Computed values

formula & symmetry & system & method & remark & result \\
\hline
the hcp Os(0001) / fcc Cu(111) junction & - & listed from the bottom up, matched at 13:16 surface cells, strained by up to 1.2%, each crystal's close-packed rows turned from the last one's by 14° & DFT-PBEsol & the same calculation in r2SCAN missed its lab check; an idealized interface & work of adhesion between lower Os and upper Cu 3.83 J/m2 \\
amorphous In-Ga-Zn-O (In:Ga:Zn = 2:3:1) & - & O atom (bonded to 2 In, 1 Ga and 1 Zn; 3.32 Å from the defect) at an O vacancy (charge +2; the missing O was bonded to 1 In, 1 Ga and 1 Zn; nearest metals In at 2.8 Å, Zn at 2.9 Å, Ga at 3.1 Å, In at 3.3 Å and Ga at 3.5 Å) & DFT (r2SCAN) & such values missed their lab check; a learned potential made the glass; includes a lasting rearrangement of the glass & NQCC C_Q for ¹⁷O -2.80 MHz; η (EFG) 0.74 \\
single Bi adatom on suspended graphene containing a divacancy with its 4 edge atoms alternately replaced by N and O & - & - & HSE06+rVV10 on r²SCAN+rVV10 geometries & not checked against measurements; the highest hop lies on one face, not in the crossing & trans-sheet penetration energy barrier measured from the as-landed position 1.80 eV \\
gas-phase reaction Pt(dmamp)2 → Pt(dmamp) + dmamp & - & dmamp: 1-dimethylamino-2-methyl-2-propoxo & PBE0-D3(BJ) & not checked against measurements & bond strength as the dissociation enthalpy at T = 298 K 496.5 kJ mol⁻¹; reaction entropy at a temperature of 298 K and a pressure of 1 bar 264 J/(mol K) \\
diamond-cubic germanium & Fd-3m, cubic & Ru$_{\mathrm{i}}$, under the most favourable growth conditions for the dopant, Δμ_Ru = -0.82 eV relative to the elemental phase & r²SCAN with HSE06 band edges & an unsure finite-size correction; a lower state may be missing; the defect may not keep this charge in a larger cell; not checked against measurements & defect formation energy of the +3 charge state for E$_F$ at the valence band edge 4.75 eV \\
Pd ad-cluster of 6 atoms on Mo(110) & - & best structure from the search, no reaction with the substrate & r²SCAN+rVV10 & this method missed its lab check & average adatom–adatom binding energy per atom of the cluster, isolated-adatom reference (positive = attractive) 0.16 eV; dissociation energy for loss of one atom as an isolated adatom 0.21 eV; per-atom atomization energy of the supported cluster, to free atoms and the bare surface 4.97 eV; reaction energy for dissociation into adsorbed fragments of 4 and 2 atoms 0.32 eV; reaction energy for dissociation into adsorbed fragments of 3 and 3 atoms 0.33 eV \\
gas-phase dissociation Sn(NEtMe)4⁺ → Sn(NEtMe)3⁺ + NEtMe & - & - & ωB97M-V//ωB97X-D3(BJ) & not checked against measurements & dissociation energy (T = 0 K) 1.64 eV \\
otherwise chlorine-terminated Si(001) 2x1 surface & - & reaction GeH4(g) → GeH3* + H* (dissociative adsorption) at the two atoms of one dimer (bare Si and bare Si), periodic surface cell, 2.36 nm² & r²SCAN+rVV10 & - & bond distance of the new Ge-Si bond in the product state 2.40 Å; bond distance of the new H-Si bond in the product state 1.49 Å \\
dissociative (e,2e) ionization of gas-phase SnO(OH)$_2$ to OH⁺ and neutral SnO(OH) & - & - & PBE0-D3(BJ)//ωB97X-D3(BJ) & not checked against measurements & thermodynamic threshold (T = 0 K) 15.74 eV \\
reaction TaF5(g) + 5 [Al(CH3)2Cl]2(g) → Ta(s) + 5 Al(CH3)2F(g) + 5 Al(CH3)Cl2(g) + 5 CH3(g) & - & - & optB88-vdW//rev-vdW-DF2 & this method missed its lab check, putting depositions too far uphill & reaction energy without zero-point or thermal corrections 14.57 eV; ΔG$_{rxn}$ (200 °C, each gas at 1 bar) 6.59 eV; ΔG$_{rxn}$ (300 °C, each gas at 1 bar) 5.10 eV; ΔG$_{rxn}$ (400 °C, each gas at 1 bar) 3.63 eV \\
zinc-blende GaP & F-43m & Co on Ga's site, charge -1, 3 unpaired electrons, no free-carrier scattering, 1e20 defects/cm³ & PBEsol (partly with r²SCAN force constants) + T-matrix and Boltzmann transport & the same calculation in r2SCAN missed its lab check on dopants that give free carriers; the defect's scattering is probably a little low; leaves out scattering by the defect's spin or reorientation; the change in the bonds probably reaches beyond the atoms calculated & 200 K lattice thermal conductivity 121 W/(m·K); 400 K lattice thermal conductivity 55.3 W/(m·K); 600 K lattice thermal conductivity 34.0 W/(m·K) \\
bare TiN(100) & - & surface Ti atom (bonded to 5 N, and to N of the adsorbate; 0.1 Å below the adsorbate-free surface's top heavy atom) beside intact adsorbed 1,2,4-triazole, coverage 0.86 per nm² & RPBE ΔSCF on r²SCAN+rVV10 geometries & its lab check passed, but had no case like this & ΔE$_B$(Ti 2p3/2) relative to the substrate line 0.08 eV \\
Cu2O(100) with 5.6 bridging OH per nm² (a model of copper's native oxide) & - & reaction [C4H9O3P]H* + Ru(EtCp)2 → [C4H9O3P]Ru(EtCp)* + EtCpH (Ru(EtCp)2 = bis(ethylcyclopentadienyl)ruthenium) at a full inhibitor layer of butylphosphonic acid (bound by BuPO3H2 + OH* → PC4H10O3* + H2O; 5.6 per nm²), less one molecule per cell,, 1.43 nm² cell, gas at 10 Pa & transition-state theory on r²SCAN+rVV10 & not checked against measurements; from a constrained structure, not a true saddle; the final products' energy is unknown; the reference layer relaxed to a lower form; with estimated vibrations & common logarithm of the net per-site reaction rate in s⁻¹ at 150 °C, competition from other reactions ignored -51.8; common logarithm of the net per-site reaction rate in s⁻¹ at 250 °C, competition from other reactions ignored -41.9; common logarithm of the net per-site reaction rate in s⁻¹ at 350 °C, competition from other reactions ignored -35.2 \\
bare (10-10) face of AlN & - & O atom (in CHO2; bonded to C, and to Al of the surface; one of 2 alike) of reacted HCOOH (split into CHO2 (on Al) and H (on N)), surface concentration Γ = 1.08 nm⁻² & r²SCAN+rVV10 & other products may be lower & bond distance R(O–C) 1.25 Å; r(O_ads–Al_surf) 1.87 Å; Δz above the uppermost heavy atom of the adsorbate-free surface 1.8 Å \\
Zn-substituted m-phase Hf$_{0.5}$Zr$_{0.5}$O$_2$ (P21/c) with a Zn cation fraction of 3.12% and a compensating O-vacancy fraction of 1.56% & - & in-plane cell vectors of the polar phase's (001) plane scaled by 0% biaxial strain, own orientation of lowest energy, one special quasi-random Zr$_{16}$Hf$_{15}$ZnO$_{63}$ cell & DFT-PBEsol & not checked against measurements & average clamped static dielectric constant 19.3; out-of-plane static dielectric constant (constant strain, long axis parallel to the film normal, twofold axis perpendicular to it) 16.3; ε$_∞$ (mean) 5.11; lowest principal static κ at fixed strain 16.0; intermediate principal value of the clamped static dielectric tensor 20.8; ε$_{max}$^S (static, largest principal value) 21.2 \\
the gas-phase reaction Ir(EtCp)(cod) + NH3 → Ir(NH2)(cod) + EtCpH & - & cod: 1,5-cyclooctadiene & ωB97M-V & not checked against measurements; the saddle lies below the separated products; the barrier from the reactants' complex may be much higher & ΔH^‡ at 298 K for one step, referenced to isolated reactants 151.4 kJ mol⁻¹; one-step Gibbs free energy barrier at 298 K and 1 bar relative to the separated reactants 199 kJ mol⁻¹; one-step Gibbs free energy barrier at 500 K and 1 bar relative to the separated reactants 232 kJ mol⁻¹; one-step Gibbs free energy barrier at 700 K and 1 bar relative to the separated reactants 264 kJ mol⁻¹; S(TS) − ΣS(separated reactants) at 298 K and 1 bar, one step -160 J/(mol K) \\
*NH$_3$ → *NH$_2$ + *H over W(110) & - & - & harmonic transition-state theory on RPBE//rev-vdW-DF2 & - & 200 °C forward rate constant, log10(k/s⁻¹) 3.3; 300 °C forward rate constant, log10(k/s⁻¹) 4.8; 400 °C forward rate constant, log10(k/s⁻¹) 5.9; log10 of the backward rate constant in site⁻¹ s⁻¹ at 300 °C and unit coverages -1.6; log10 of the reaction probability per gas-surface collision at 300 °C -4.7 \\
a-SiO$_2$ & - & reaction Si-O + H2O → Si-OH + H-O of one molecule with one Si-O bond, a single typical 1.62 Å bond between the attacked Si (bound to 4 O) and the leaving O (bound to 2 Si, bond angle 128°) & transition-state theory on r²SCAN+rVV10 & not checked against measurements; a learned potential made the glass; may be several orders of magnitude too high; no tunnelling or back reaction & log₁₀ of the elementary-step rate constant in s⁻¹ once the molecule has reached the bond, at 25 °C -12.2; decadic logarithm of the rate in s⁻¹, normalised per bond, with the dissolved molecules in equilibrium with 1 bar of gas at 25 °C -13.7 \\
bare Co(0001) & - & reaction MoCl5 → MoCl4* + Cl* at a full inhibitor layer of aniline (bound by aniline → C6H6N* + ½ H2; 2.0 per nm²), less one molecule per cell,, 1.47 nm² cell, gas at 10 Pa & transition-state theory on rev-vdW-DF2//r²SCAN+rVV10 & not checked against measurements; an unconfirmed saddle; its electronic state is in doubt; the product can fall back, so it assumes a further step that takes 1 s; with estimated vibrations & common logarithm of the net per-site reaction rate in s⁻¹ at 250 °C, competition from other reactions ignored 3.6; common logarithm of the net per-site reaction rate in s⁻¹ at 400 °C, competition from other reactions ignored 2.9; common logarithm of the net per-site reaction rate in s⁻¹ at 550 °C, competition from other reactions ignored 2.4 \\
isolated neutral Ca–Sr diatomic system & - & spin-polarized (unrestricted), lowest state found & scalar-relativistic r²SCAN & - & ⟨S²⟩ at 2 Å 2.03; ⟨S²⟩ at 2.2 Å 2.06; ⟨S²⟩ at 2.4 Å 2.10; ⟨S²⟩ at 2.6 Å 2.14; ⟨S²⟩ at 2.8 Å 2.16; ⟨S²⟩ at 3 Å 1.16 \\
polar orthorhombic Hf$_{0.5}$Zr$_{0.5}$O$_2$ (space group 29) with cation-site Fe at 6.25% and compensating O vacancies on 1.56% of the O sublattice & - & zero stress, single Hf$_{15}$Zr$_{15}$Fe$_2$O$_{63}$ SQS, single domain, axis 1 ∥ long axis, axis 3 ∥ P (fluorite reference) & r²SCAN+rVV10 & not checked against measurements & elastic tensor component C$_{44}$ 80 GPa; elastic tensor component C$_{55}$ 76 GPa; elastic tensor component C$_{66}$ 117 GPa \\
monoclinic HfO2 & P21/c & interstitial Cu, in its lowest form at each charge & DD-r²SCAN & not checked against measurements & transition level (+1/-1) above E$_v$ 5.41 eV; pressure derivative of the (+1/-1) level position above the valence-band maximum 22 meV/GPa; pressure coefficient of E$_C$ − ε(+1/-1) -14 meV/GPa \\
solution-phase exchange [B(OH)$_4$]⁻ + C$_2$H$_4$O$_2$ ⇄ [B(C$_2$H$_3$O$_2$)(OH)$_3$]⁻ + H$_2$O (solvent: water) & - & ligand, in any protonation state: acetate & ωB97M-V/C-PCM//B3LYP-D4 with no outer waters & not checked against measurements, and ωB97M-V/SMD's mean absolute error on binding constants is 8.1 log units & log10 equilibrium constant (25 °C) 4.0 \\
a stack of MoS2, WS2 and MoS2 (bottom to top) in AbA BcB CaC stacking & - & sites lettered from the bottom, anions in capitals, strained to a common lattice & HSE06-D3(BJ) on r²SCAN+rVV10 geometries & not checked against measurements & ΔV (top vacuum − bottom vacuum) -99.0 mV; vertical electric polarisation P_2D (upwards taken as positive) -0.877 pC/m \\
amorphous In-Ga-Zn-O (In:Ga:Zn = 1:3:2) & - & O atom (bonded to 1 In and 2 Ga; 3.64 Å from the defect) at an O vacancy holding one H (charge -1; as H on metal; the missing O was bonded to 3 Ga; nearest metals Ga at 1.6 Å, Ga at 1.8 Å, Ga at 2.1 Å, Ga at 3.4 Å and Ga at 3.6 Å) & LAK on r²SCAN geometries & such values missed their lab check; a learned potential made the glass; metals trap two of the electrons, and in HSE06 such forms are almost never as stable as charge +1 & NQCC C_Q for ¹⁷O 2.12 MHz \\
S substituting for Zr in free-standing monolayer 1T-ZrS$_2$ & - & - & r²SCAN+rVV10 + SOC & such values missed their lab check & transition level (0/-2) above E$_v$ 1.48 eV; transition level (0/-2) below E$_c$ 0.01 eV; ε(0/-2) − E$_{vac}$ -5.28 eV \\
polycrystalline RhAl (CsCl prototype) BEOL interconnect line with a 1 nm non-conducting liner & - & trench twice as deep as wide, 295 K, diffuse (p = 0) walls, grain length equal to conductor width & r²SCAN + a Boltzmann-Landauer line model & not checked against measurements; some of the line model's inputs missed their lab checks; the comparison may favor copper; the grain boundaries' resistance may not be converged & resistance relative to Cu (2 nm liner) for a 10 nm wide trench 4.41; resistance relative to Cu (2 nm liner) for a 20 nm wide trench 5.39; resistance relative to Cu (2 nm liner) for a 50 nm wide trench 4.97 \\
clean (0001) facet of Ru & - & reaction Ru(tmm)(CO)3 → Ru(tmm)(CO)3* (between the inhibitors; Ru(tmm)(CO)3 = tricarbonyl(trimethylenemethane)ruthenium) at a full inhibitor layer of acetylacetone (enol) (bound by Hacac → C5H7O2* + ½ H2; 2.5 per nm²), less one molecule per cell,, simulation cell cross-section 1.57 nm² & r²SCAN+rVV10 & not checked against measurements & E(adsorbed products) − E(separated reactants) -2.60 eV \\
H$_3$O⁺-mediated Si–N hydrolysis in the SiN_x cluster model Si(OH)$_3$-NHSiF$_3$ in aqueous acid & - & explicit solvation by 3 further H2O, 1 mol dm⁻³ etchant, by an associative mechanism & r²SCAN-D4/SMD//B3LYP-D4 & this method missed its lab check; probably too high, as the hydronium must stay beside the bond & Gibbs free energy of the reactant complex relative to the separated reactants at 25 °C 26.3 kJ mol⁻¹; ΔG$_{TS1}$ relative to the sum of the isolated reactants (Si–O bond making, T = 25 °C) 77.6 kJ mol⁻¹; ΔG(INT) vs. separated reactants (adduct, 25 °C) 50.4 kJ mol⁻¹; relative Gibbs energy of TS2 (Si-N cleavage and H transfer, 25 °C, separated reactants = 0) 45.9 kJ mol⁻¹; Gibbs energy ΔG of the post-reactive complex relative to the reactants at infinite separation (25 °C) 5.5 kJ mol⁻¹ \\
Si–Si bond scission by OH⁻ in water for the silicon model cluster SiF$_3$–SiH$_3$ & - & explicit solvation by 3 further H2O, 1 mol dm⁻³ etchant, by an associative mechanism & r²SCAN-D4/SMD//B3LYP-D4 & this method missed its lab check & Gibbs free energy of the reactant complex relative to the separated reactants at 25 °C 36.3 kJ mol⁻¹; Gibbs energy change from the separated reactants to the first intermediate (adduct) at 25 °C 4.4 kJ mol⁻¹; Gibbs free energy of the second intermediate (adduct) relative to the separated reactants at 25 °C -68.3 kJ mol⁻¹; Gibbs energy of the third transition state relative to the separated reactants (Si-Si breaks, 25 °C) 0.0 kJ/mol; free energy of the third intermediate, with the bond cleaved and a new group attached to the centre, with respect to the isolated reactants at 25 °C -22.8 kJ mol⁻¹; Gibbs free energy of the fourth transition state (2 H transfers) relative to the separated reactants at 25 °C -19.8 kJ mol⁻¹ \\
amorphous In-Ga-Zn-O (In:Ga:Zn = 5:1:6) & - & O atom (bonded to 1 Ga and 2 Zn; 3.41 Å from the defect) at an O vacancy holding one H (charge -1; as H on metal; the missing O was bonded to 4 In; nearest metals In at 1.7 Å, In at 2.2 Å, In at 2.3 Å, In at 2.6 Å and In at 3.7 Å) & HSE06 on r²SCAN geometries & such values missed their lab check; a learned potential made the glass; it may ionize in a larger cell; metals trap two of the electrons, and in HSE06 such forms are almost never as stable as charge +1 & NQCC C_Q for ¹⁷O 4.12 MHz \\
0.25 ML O(fcc)/Ir(111)-(2×2) & - & C atom (bonded to 3 H and C; 3.7 Å above the adsorbate-free surface's top heavy atom) of intact adsorbed Ru(EtCp)2, surface concentration Γ = 0.98 nm⁻² & r²SCAN ΔSCF on r²SCAN+rVV10 geometries & not checked against measurements; partly dissociated, with a bond stretched by over 18%; the hole is probably overscreened in this small cell & core-level C 1s binding-energy shift (relative to C bonded to 3 H and C in gaseous Ru(EtCp)2, after adding the adsorbate-free surface's work function) 0.79 eV; final-state (screening) part of the C 1s shift (relative to C bonded to 3 H and C in gaseous Ru(EtCp)2, after adding the adsorbate-free surface's work function) -1.02 eV \\